At the r2SCAN+U level, CaFe2O2(PO4)2 [Fddd] shows a local magnetic moment on Fe of 3.65 μB.